Computed values

the reaction CH3NH* → CH3* + NH* on Si-terminated C54-TiSi2(111) was studied in harmonic transition-state theory on r2SCAN+rVV10//rev-vdW-DF2 (remark: the same calculation in rev-vdW-DF2 missed its lab check on barriers), where its decadic logarithm of the forward rate coefficient in s⁻¹ at 200 °C equals -6.5, its decadic logarithm of the forward rate coefficient in s⁻¹ at 300 °C equals -3.0 and its decadic logarithm of the forward rate coefficient in s⁻¹ at 400 °C equals -0.5. SiI<sub>2</sub>CH<sub>2</sub>CHCH<sub>2</sub>* dissociation to SiICH<sub>2</sub>CHCH<sub>2</sub>* + I* on Ni-terminated δ-Ni<sub>2</sub>Si(100) (cell axes ordered b < a < c) was studied in harmonic transition-state theory on optB88-vdW//rev-vdW-DF2 (remark: the same calculation in rev-vdW-DF2 missed its lab check on barriers), where its decadic logarithm of the forward rate coefficient in s⁻¹ at 200 °C equals 12.1, its decadic logarithm of the forward rate coefficient in s⁻¹ at 300 °C equals 12.1, its decadic logarithm of the forward rate coefficient in s⁻¹ at 400 °C equals 12.2 and its log10 of the reverse reaction rate per site in s⁻¹ at unit coverages and 300 °C equals 9.6. Within harmonic transition-state theory on r2SCAN+rVV10//rev-vdW-DF2, the reaction ScCp2* + AlH(CH3)2Cl* → Sc(CH3)Cp2* + AlH(CH3)Cl* on Al/Sc-terminated Al3Sc(111) (remark: the same calculation in rev-vdW-DF2 missed its lab check on barriers; only an estimate, as no saddle converged) is found to have a common logarithm of the rate constant of the forward reaction in s⁻¹ per site, at 200 °C and unit coverages of 0.2, a common logarithm of the rate constant of the forward reaction in s⁻¹ per site, at 300 °C and unit coverages of 2.3, a common logarithm of the rate constant of the forward reaction in s⁻¹ per site, at 400 °C and unit coverages of 3.7 and a log10 of the reverse reaction rate per site in s⁻¹ at unit coverages and 300 °C of 5.1. the decomposition of surface-bound BH<sub>3</sub> to surface-bound BH<sub>2</sub> and hydrogen adatom on Ru(10-11) was studied in harmonic transition-state theory on optB88-vdW//rev-vdW-DF2 (remark: the same calculation in rev-vdW-DF2 missed its lab check on barriers), where its decadic logarithm of the forward rate coefficient in s⁻¹ at 200 °C equals 11.9, its decadic logarithm of the forward rate coefficient in s⁻¹ at 300 °C equals 12.2, its decadic logarithm of the forward rate coefficient in s⁻¹ at 400 °C equals 12.5, its log10 of the reverse reaction rate per site in s⁻¹ at unit coverages and 300 °C equals 8.7 and its log10 of the reaction probability per incident gas molecule at 300 °C equals 0.0.